Computed values

hexagonal Ta₂MoCrN₄ [No. 187] was studied in SevenNet-l3i5 (machine-learned potential) (remark: without LO-TO splitting), where its maximum zone-center phonon frequency (no LO-TO splitting) equals 641 cm-1.